According to HSE06 + SOC, positive charge carriers (holes) in AlCa3N3 [#14] has a Seebeck coefficient (1e+18 cm⁻³ doping, 900 K) of 837 μV K⁻¹, a Seebeck coefficient (1e+19 cm⁻³ doping, 900 K) of 638 μV K⁻¹, a Seebeck coefficient (1e+20 cm⁻³ doping, 900 K) of 440 μV K⁻¹ and a Seebeck coefficient (1e+21 cm⁻³ doping, 900 K) of 242 μV K⁻¹.

According to r2SCAN + SOC, positive charge carriers (holes) in LaNbO6Te [#2] (remark: The holes are so heavy that they may hop rather than move in bands, which the calculation assumes) has a Seebeck coefficient (1e+18 cm⁻³ doping, 900 K) of 761 μV K⁻¹, a Seebeck coefficient (1e+19 cm⁻³ doping, 900 K) of 563 μV K⁻¹, a Seebeck coefficient (1e+20 cm⁻³ doping, 900 K) of 364 μV K⁻¹ and a Seebeck coefficient (1e+21 cm⁻³ doping, 900 K) of 167 μV K⁻¹.

According to r2SCAN + SOC, holes in Ba2AuInO4 [P4/mmm] has a Seebeck coefficient (1e+18 cm⁻³ doping, 900 K) of 845 μV K⁻¹, a Seebeck coefficient (1e+19 cm⁻³ doping, 900 K) of 646 μV K⁻¹, a Seebeck coefficient (1e+20 cm⁻³ doping, 900 K) of 448 μV K⁻¹ and a Seebeck coefficient (1e+21 cm⁻³ doping, 900 K) of 252 μV K⁻¹.

At the HSE06 + SOC level, holes in Hf2Ni2AlSb [I-42d] shows a Seebeck coefficient (1e+18 cm⁻³ doping, 900 K) of -209 μV K⁻¹, a Seebeck coefficient (1e+19 cm⁻³ doping, 900 K) of 69 μV K⁻¹, a Seebeck coefficient (1e+20 cm⁻³ doping, 900 K) of 365 μV K⁻¹ and a Seebeck coefficient (1e+21 cm⁻³ doping, 900 K) of 188 μV K⁻¹.

According to HSE06 + SOC, holes in LaInTeO6 [P-31c] (remark: The holes are so heavy that they may hop rather than move in bands, which the calculation assumes) has a Seebeck coefficient (1e+18 cm⁻³ doping, 900 K) of 883 μV K⁻¹, a Seebeck coefficient (1e+19 cm⁻³ doping, 900 K) of 685 μV K⁻¹, a Seebeck coefficient (1e+20 cm⁻³ doping, 900 K) of 486 μV K⁻¹ and a Seebeck coefficient (1e+21 cm⁻³ doping, 900 K) of 288 μV K⁻¹.

According to HSE06 + SOC, positive charge carriers (holes) in Mo2Sr3N6 [#44] has a Seebeck coefficient (1e+18 cm⁻³ doping, 900 K) of 763 μV K⁻¹, a Seebeck coefficient (1e+19 cm⁻³ doping, 900 K) of 564 μV K⁻¹, a Seebeck coefficient (1e+20 cm⁻³ doping, 900 K) of 366 μV K⁻¹ and a Seebeck coefficient (1e+21 cm⁻³ doping, 900 K) of 176 μV K⁻¹.

According to r2SCAN + SOC, positive charge carriers (holes) in Bi2SrO4 [#12] has a Seebeck coefficient (1e+18 cm⁻³ doping, 900 K) of 786 μV K⁻¹, a Seebeck coefficient (1e+19 cm⁻³ doping, 900 K) of 588 μV K⁻¹, a Seebeck coefficient (1e+20 cm⁻³ doping, 900 K) of 389 μV K⁻¹ and a Seebeck coefficient (1e+21 cm⁻³ doping, 900 K) of 191 μV K⁻¹.

According to HSE06 + SOC, positive charge carriers (holes) in C10H26O6P2Sn [#2] (remark: The holes are so heavy that they may hop rather than move in bands, which the calculation assumes) has a Seebeck coefficient (1e+18 cm⁻³ doping, 900 K) of 763 μV K⁻¹, a Seebeck coefficient (1e+19 cm⁻³ doping, 900 K) of 565 μV K⁻¹, a Seebeck coefficient (1e+20 cm⁻³ doping, 900 K) of 366 μV K⁻¹ and a Seebeck coefficient (1e+21 cm⁻³ doping, 900 K) of 163 μV K⁻¹.

At the r2SCAN + SOC level, negative charge carriers (e⁻) in NbLi7O6 [#146] (remark: The electrons are so heavy that they may hop rather than move in bands, which the calculation assumes) shows a Seebeck coefficient (1e+18 cm⁻³ doping, 900 K) of -866 μV K⁻¹, a Seebeck coefficient (1e+19 cm⁻³ doping, 900 K) of -667 μV K⁻¹, a Seebeck coefficient (1e+20 cm⁻³ doping, 900 K) of -469 μV K⁻¹ and a Seebeck coefficient (1e+21 cm⁻³ doping, 900 K) of -270 μV K⁻¹.

According to HSE06 + SOC, positive charge carriers (holes) in V2ScK3O8 [#164] has a Seebeck coefficient (1e+18 cm⁻³ doping, 900 K) of 848 μV K⁻¹, a Seebeck coefficient (1e+19 cm⁻³ doping, 900 K) of 650 μV K⁻¹, a Seebeck coefficient (1e+20 cm⁻³ doping, 900 K) of 451 μV K⁻¹ and a Seebeck coefficient (1e+21 cm⁻³ doping, 900 K) of 253 μV K⁻¹.

At the HSE06 + SOC level, negative charge carriers (e⁻) in Rh2BaGe2 [#139] shows a Seebeck coefficient (1e+18 cm⁻³ doping, 900 K) of 1 μV K⁻¹, a Seebeck coefficient (1e+19 cm⁻³ doping, 900 K) of 1 μV K⁻¹, a Seebeck coefficient (1e+20 cm⁻³ doping, 900 K) of 1 μV K⁻¹ and a Seebeck coefficient (1e+21 cm⁻³ doping, 900 K) of -4 μV K⁻¹.

At the HSE06 + SOC level, positive charge carriers (holes) in TiIn3Y3S8 [#166] shows a Seebeck coefficient (1e+18 cm⁻³ doping, 900 K) of 150 μV K⁻¹, a Seebeck coefficient (1e+19 cm⁻³ doping, 900 K) of 214 μV K⁻¹ and a Seebeck coefficient (1e+20 cm⁻³ doping, 900 K) of 131 μV K⁻¹.

According to r2SCAN + SOC, positive charge carriers (holes) in molybdenum(VI) oxide [#7] has a Seebeck coefficient (1e+18 cm⁻³ doping, 900 K) of 742 μV K⁻¹, a Seebeck coefficient (1e+19 cm⁻³ doping, 900 K) of 546 μV K⁻¹, a Seebeck coefficient (1e+20 cm⁻³ doping, 900 K) of 347 μV K⁻¹ and a Seebeck coefficient (1e+21 cm⁻³ doping, 900 K) of 149 μV K⁻¹.

At the r2SCAN + SOC level, negative charge carriers (e⁻) in MoLi6N4 [#137] shows a Seebeck coefficient (1e+18 cm⁻³ doping, 900 K) of -776 μV K⁻¹, a Seebeck coefficient (1e+19 cm⁻³ doping, 900 K) of -578 μV K⁻¹, a Seebeck coefficient (1e+20 cm⁻³ doping, 900 K) of -380 μV K⁻¹ and a Seebeck coefficient (1e+21 cm⁻³ doping, 900 K) of -188 μV K⁻¹.

According to r2SCAN + SOC, positive charge carriers (holes) in Ga2Sr3N4 [#15] has a Seebeck coefficient (1e+18 cm⁻³ doping, 900 K) of 722 μV K⁻¹, a Seebeck coefficient (1e+19 cm⁻³ doping, 900 K) of 524 μV K⁻¹, a Seebeck coefficient (1e+20 cm⁻³ doping, 900 K) of 330 μV K⁻¹ and a Seebeck coefficient (1e+21 cm⁻³ doping, 900 K) of 159 μV K⁻¹.

According to HSE06 + SOC, positive charge carriers (holes) in GaInZnSe3S [#1] has a Seebeck coefficient (1e+18 cm⁻³ doping, 900 K) of 719 μV K⁻¹, a Seebeck coefficient (1e+19 cm⁻³ doping, 900 K) of 521 μV K⁻¹, a Seebeck coefficient (1e+20 cm⁻³ doping, 900 K) of 328 μV K⁻¹ and a Seebeck coefficient (1e+21 cm⁻³ doping, 900 K) of 157 μV K⁻¹.

According to r2SCAN + SOC, negative charge carriers (e⁻) in Al2GaN3 [#9] has a Seebeck coefficient (1e+18 cm⁻³ doping, 900 K) of -608 μV K⁻¹, a Seebeck coefficient (1e+19 cm⁻³ doping, 900 K) of -412 μV K⁻¹, a Seebeck coefficient (1e+20 cm⁻³ doping, 900 K) of -229 μV K⁻¹ and a Seebeck coefficient (1e+21 cm⁻³ doping, 900 K) of -85 μV K⁻¹.

At the r2SCAN + SOC level, positive charge carriers (holes) in Ti3HfBa4O12 [#107] shows a Seebeck coefficient (1e+18 cm⁻³ doping, 900 K) of 792 μV K⁻¹, a Seebeck coefficient (1e+19 cm⁻³ doping, 900 K) of 594 μV K⁻¹, a Seebeck coefficient (1e+20 cm⁻³ doping, 900 K) of 397 μV K⁻¹ and a Seebeck coefficient (1e+21 cm⁻³ doping, 900 K) of 208 μV K⁻¹.

According to r2SCAN + SOC, positive charge carriers (holes) in boron subphosphide [#166] has a Seebeck coefficient (1e+18 cm⁻³ doping, 900 K) of 777 μV K⁻¹, a Seebeck coefficient (1e+19 cm⁻³ doping, 900 K) of 579 μV K⁻¹, a Seebeck coefficient (1e+20 cm⁻³ doping, 900 K) of 381 μV K⁻¹ and a Seebeck coefficient (1e+21 cm⁻³ doping, 900 K) of 190 μV K⁻¹.